## antiferrodistortive strontium titanium trioxide, tantalum substituting for strontium, 1/8 substitution
r2SCAN results
average nearest-neighbor distance at the 12-coordinate dopant site: 2.641 Å
relative change in volume per atom: 0.254 %

## La3CoBi in I4/mcm, arsenic substituting for bismuth, 1/6 substitution
r2SCAN results
remark: doubtful: the result may have an error that comes from the set-up or the analysis
average nearest-neighbor distance at the 12-coordinate dopant site: 3.695 Å